Simulation summary

1. C₈H₂₀Cl₄Se₂Sn (P2₁/c, #14), external pressure of 0.5 GPa: HSE06+D3(BJ) calculated band gap 3.7 eV
2. La2Hf2O5Se2 (I4/mmm): B3PW91 calculated band gap 3.2 eV
3. ordered Sr₀.₅Ca₀.₅HfO₃ (P4/mmm, #123): MS2 calculated band gap 4.0 eV
4. FeCo4Pt (P6/mmm), +4.5% shear strain between [0001] and [11-20]: DFT (PBEsol) calculated band gap 0.0 eV
5. C₈H₂₀Cu₂I₂N₄S₄ (P1̄, #2), +1.5% biaxial strain parallel to (010): DSH+SOC calculated band gap 4.9 eV
6. Ba1 P4 Re4 Y1 (P4/mmm, #123), external pressure of 3 GPa: r2SCAN meta-GGA calculated band gap 0.0 eV
7. Ni5 Pt6 Si1 (Cmmm, #65): EV93 calculated band gap 0.0 eV
8. TaW3Se8 (P-6m2), -1.6% biaxial strain in the (0001) plane: r2SCAN+rVV10 calculated band gap 0.0 eV